* gaseous Al(nBu)Cl2⁺, doublet, cation of: butyldichloroaluminium: ωB97X-D3(BJ) Hirshfeld charge of the aluminum atom 0.56 e, Hirshfeld charge on the butyl ligand 0.65 e, Hirshfeld (stockholder) charge of each Cl atom -0.11 e, Hirshfeld spin density on Al 0.14, Hirshfeld spin population on the butyl ligand 0.77, per-atom Cl Hirshfeld spin population 0.05
* gaseous Al(iBu)2, name: diisobutylaluminium: ωB97X-D3(BJ) Hirshfeld charge of the aluminum atom 0.33 e, least positive Hirshfeld charge on one isobutyl ligand -0.18 e, most positive Hirshfeld charge on one isobutyl ligand -0.16 e, Hirshfeld spin density on Al 0.76, lowest Hirshfeld spin population on one isobutyl ligand 0.11, highest Hirshfeld spin population on one isobutyl ligand 0.13
* gaseous Al(OiPr), name: isopropoxoaluminium: ωB97X-D3(BJ) Hirshfeld charge of the aluminum atom 0.24 e, OiPr Hirshfeld charge -0.24 e
* gaseous AlMe(PH3)⁻, doublet, anion of: methyl(phosphine)aluminium: ωB97X-D3(BJ) (remark: more diffuse functions might bind the anion more; the ion is at best metastable) Hirshfeld charge of the aluminum atom -0.46 e, total Hirshfeld charge of the methyl group -0.40 e, Hirshfeld charge of the phosphine ligand -0.14 e, Hirshfeld spin density on Al 0.58, spin population on the CH₃ ligand from Hirshfeld analysis 0.06, integrated Hirshfeld spin density on the phosphine ligand 0.36
* gaseous AlH(NMe2)2⁻, doublet, anion of: bis(dimethylamido)hydridoaluminium: ωB97X-D3(BJ) (remark: the ion is at best metastable) Hirshfeld charge of the aluminum atom 0.07 e, charge from Hirshfeld population analysis on the lone H bound to the central Al -0.23 e, stockholder (Hirshfeld) charge on each dimethylamido ligand -0.41 e, Hirshfeld spin density on Al 0.73, unpaired spin population on the terminal H of the central Al from Hirshfeld analysis 0.06, Hirshfeld spin population on each NMe2 ligand 0.10
* gaseous AlCl(OiPr), name: chloro(isopropoxo)aluminium: ωB97X-D3(BJ) Hirshfeld charge of the aluminum atom 0.45 e, Hirshfeld charge of the chlorine atom -0.23 e, OiPr Hirshfeld charge -0.22 e, Hirshfeld spin density on Al 0.84, Hirshfeld spin density on Cl 0.11, spin population on the O-i-Pr fragment from Hirshfeld analysis 0.05
* gaseous AlH(OH2)⁺, doublet, cation of: aquahydridoaluminium: ωB97X-D3(BJ) Hirshfeld charge of the aluminum atom 0.69 e, charge from Hirshfeld population analysis on the lone H bound to the central Al -0.08 e, Hirshfeld charge on the aqua ligand 0.39 e, Hirshfeld spin density on Al 0.81, unpaired spin population on the terminal H of the central Al from Hirshfeld analysis 0.14, Hirshfeld spin population on the aqua ligand 0.05
* gaseous AlCpCl2⁺, doublet, cation of: dichloro(cyclopentadienyl)aluminium: ωB97X-D3(BJ) Hirshfeld charge of the aluminum atom 0.54 e, Hirshfeld charge of the cyclopentadienyl ligand 0.68 e, Hirshfeld (stockholder) charge of each Cl atom -0.11 e, Hirshfeld spin density on Al 0.03, Hirshfeld ρ$_{spin}$(Cp) 0.85, per-atom Cl Hirshfeld spin population 0.06
* gaseous Al(OEt)⁺, doublet, cation of: ethoxoaluminium: ωB97X-D3(BJ) Hirshfeld charge of the aluminum atom 1.04 e, q$_{Hirshfeld}$(OEt) -0.04 e, Hirshfeld spin density on Al 0.94, Hirshfeld spin population of the ethoxide ligand 0.06
* gaseous AlMe2(CH2tBu)⁻, doublet, anion of: dimethyl(neopentyl)aluminium: ωB97X-D3(BJ) (remark: the ion is at best metastable) Hirshfeld charge of the aluminum atom 0.11 e, Hirshfeld charge on each CH3 ligand -0.35 e, Hirshfeld charge on the neopentyl ligand -0.41 e, Hirshfeld spin density on Al 0.70, Hirshfeld spin population on each methyl ligand 0.08, Hirshfeld spin population on the neopentyl ligand 0.15
* gaseous AlH2(NH2), name: amidodihydridoaluminium: ωB97X-D3(BJ) Hirshfeld charge of the aluminum atom 0.50 e, Hirshfeld charge of each terminal hydrogen attached directly to the central aluminum -0.16 e, stockholder (Hirshfeld) charge on the amido ligand -0.18 e
* gaseous AlMe3(SMe2), name: (dimethyl sulfide)trimethylaluminium: ωB97X-D3(BJ) Hirshfeld charge of the aluminum atom 0.40 e, Hirshfeld charge on each CH3 ligand -0.24 e, Hirshfeld charge on the dimethyl sulfide ligand 0.32 e